Calculated properties

With DFT-r2SCAN, we obtain for the (311) TB in C11b MoSi2 a smallest distance between two Mo atoms of 2.83 Å, a shortest Mo–Si interatomic distance of 2.36 Å and a smallest distance between two Si atoms of 2.36 Å.